DFT results

With transition-state theory on r²SCAN+rVV10 with PBEsol's prefactor, we obtain for a single Zr adatom on Rh(111) (remark: this method missed its lab check on barriers; the slab's magnetism may be an artefact) an adatom hop rate per path along the easy diffusion direction at 25 °C of 2e+07 s⁻¹, an adatom hop rate per path along the easy diffusion direction at 100 °C of 2.1e+08 s⁻¹, an adatom hop rate per path along the easy diffusion direction at 250 °C of 3e+09 s⁻¹ and an adatom hop rate per path along the easy diffusion direction at 400 °C of 1.3e+10 s⁻¹.
Calculations on an O vacancy near the interface of SiO2 on Si3N4 (model 2) (0.6 Å into the amorphous SiO2 from interface 1, at a site bonded to 2 Si) with HSE06 hybrid DFT (remark: one site in one model) yield a net spin magnetic moment in charge state +2 of 0.00 μ_B and a shortest distance between Si atoms on opposite sides of the vacancy, charge state +2 of 4.07 Å.
With r²SCAN+rVV10//rev-vdW-DF2, we obtain for Mo(N(CH3)2)4 adsorbed on the Mo(321) surface carrying 10.8 preadsorbed H atoms per nm² (1.67 nm² cell) (remark: the same calculation in rev-vdW-DF2 missed its lab check on clean surfaces) an adsorption energy E_ads (negative = bound) of -3.31 eV.
With HSE06 hybrid DFT, we obtain for nickel replacing titanium (NiTi) in anatase (titanium(IV) oxide) (charge -2, spin 1, about D2d symmetry, nucleus: Ti with 6 O at 1.83 to 2.00 Å, 3.74 Å from the atom with the most spin, mean of 4 alike) (remark: not checked against measurements) an e²qQ/h of ⁴⁷Ti of -22.1 MHz and a nuclear quadrupole coupling asymmetry η of 0.27.
Calculations on Ge on B's site at the B core of the 90° Shockley partial in boron monoarsenide (BAs) [F-43m] (Burgers vector 1/6⟨112⟩, line along ⟨110⟩, glide plane (111), core structure: glide set, with the double-period reconstruction, one defect per 13.5 Å of line) with dielectric-dependent r²SCAN hybrid on r²SCAN geometries (remark: the same calculation in r2SCAN missed its lab check in Si; includes the potential of a charged line, which depends on the cell) yield a binding energy to the dislocation in charge state +1 (positive = attractive) of 1.60 eV.
With LAK on r²SCAN geometries, we obtain for an O atom (neighbours Ga at 1.83 Å (which has 4 O), Zn at 1.92 Å (4 O), Zn at 2.00 Å (3 O); 3.23 Å from the defect) at an O vacancy (charge 0; the missing O was bonded to 4 Zn; nearest metals Zn at 1.8 Å, Zn at 1.8 Å, Zn at 1.9 Å, Zn at 3.0 Å and Ga at 3.3 Å) in amorphous Ga-Zn oxide (Ga:Zn = 1:1) (remark: such values missed their lab check; a learned potential made the glass) a NQCC C_Q for ¹⁷O of 5.10 MHz and an asymmetry parameter of the nuclear quadrupole interaction of 0.42.
With HSE06 ΔSCF on r²SCAN+rVV10 geometries, we obtain for a surface Hf atom (bonded to 3 O and 4 F, and to Cl of the adsorbate; 2.7 Å below the adsorbate-free surface's top heavy atom) beside intact adsorbed HCl on amorphous HfO2 with 6.7 F per nm² (coverage 0.84 per nm²) (remark: its lab check passed, but had no case like this; one small patch, and a learned potential made the glass; the surface is metastable, as it has a lower form; at best metastable, as a reacted form is lower; less sure for a transition metal in a compound) a Hf 4f7/2 core-level shift with respect to the substrate line of 0.97 eV.
Calculations on an I atom (bonded to C, and to 2 W of the surface) of intact adsorbed EtI on pristine W(110) (coverage 0.88 per nm²) with RPBE ΔSCF on r²SCAN+rVV10 geometries (remark: its lab check passed, but had no case like this; at best metastable, as a reacted form is lower) yield an I 3d5/2 binding energy (referenced to the Fermi level, calibrated to one measured line) of 620.80 eV.